Calculated properties

Within r²SCAN, TaReSi (Ima2, orthorhombic) is found to have a rigidity modulus of 124 GPa and a Young modulus of 324 GPa. Sc₄Os₇Ge₆ (Im3̄m, cubic) was studied in r²SCAN, where its calculated density equals 12.02 g/cc, its signed distance to the hull of all other phases (positive above) equals 29 meV/atom, its cohesive energy equals 6.14 eV per atom and its DOS(EF) equals 0.87 per eV per atom. Within r²SCAN, the (211) surface of Co2TiSi (Fm-3m) is found to have a work function Φ of 3.88 eV. Within r²SCAN, Ti3NbAl2 (P-3m1) is found to have a rigidity modulus of 68 GPa and a Young modulus of 174 GPa. Within r²SCAN, SrCaSi (Pnma, orthorhombic) is found to have a rigidity modulus of 25 GPa and a Young modulus of 61 GPa. Within r²SCAN+U, YMn₃Al₄O₁₂ (Im3̄, cubic) is found to have a formation energy of -2.98 eV per atom. Zr₆CoBi₂ (P6̄2m, hexagonal) was studied in r²SCAN, where its total magnetic moment per atom equals 0.00 μB/atom. Within HSE, Sr₂EuBiO₆ (P2₁/c, monoclinic) is found to have a K_HSE06 of 127.5 GPa, a shear modulus calculated with the HSE06 hybrid functional of 64 GPa and a HSE06 Young's modulus of 164 GPa. Within r²SCAN, NaPO3 (P-1) is found to have a calculated density of 2.69 g/cc, a signed distance to the hull of all other phases (positive above) of -71 meV/atom and a cohesive energy of 5.00 eV per atom. Experiment gives NaPO3 (Pnma) a density of 2.49 g/cm³. galaxite (manganese aluminate) was studied in the RPA on formation and cohesion (on r²SCAN's orbitals), where its RPA cohesive energy equals 5.70 eV per atom. anti-Ruddlesden-Popper Ca₄P₂O was studied in HSE, where its calculated direct gap Eg^dir equals 2.29 eV. Within r²SCAN+U+rVV10, LiV₃O₆ (P1, triclinic) is found to have a formation energy of -2.48 eV per atom. Within r²SCAN+U, UMoO5 (Pcca) is found to have a calculated bandgap energy of 1.26 eV. Within r²SCAN, PbLu₂S₄ (Pnma, orthorhombic) is found to have a formation energy of -1.86 eV per atom. Within HSE, α-cristobalite germanium dioxide (P4₁2₁2, tetragonal) is found to have a calculated bandgap energy of 5.45 eV. Measurements on GeO2 (rutile, P42/mnm) find a band gap of 4.68 eV. the (101̄1) Mn₃Pt surface (P6₃/mmc, hexagonal) was studied in r²SCAN, where its surface energy γ equals 1.76 J/m2. CaTi₂SnO₆ (Pmm2, orthorhombic) was studied in r²SCAN, where its K0 equals 76 GPa. Within r²SCAN, MnPdAs (Pnma, orthorhombic) is found to have a formation energy of -0.43 eV per atom. potassium tetraborate (P1̄, triclinic) was studied in r²SCAN, where its calculated density equals 2.50 g/cc, its signed distance to the hull of all other phases (positive above) equals -19 meV/atom and its cohesive energy equals 6.13 eV per atom. LiBa₂ZnFeN₃ (Cc, monoclinic) was studied in r²SCAN, where its total magnetic moment per atom equals 0.00 μB/atom. fcc samarium was studied in the free ion's multiplets, where its theoretical free-ion effective moment per f ion at 300 K equals 1.6 Bohr magnetons. ZrTa₂C₃ (P3̄m1, trigonal) was studied in revTPSS, where its formation energy equals -0.83 eV per atom. V3In2C (P4132) was studied in r²SCAN, where its cell volume per atom equals 14.1 Å³ per atom. Within r²SCAN, LiMgAl2 (Fm-3m) is found to have a calculated density of 1.99 g/cc, a cohesive energy of 2.60 eV per atom and a DOS(EF) of 0.356 per eV per atom.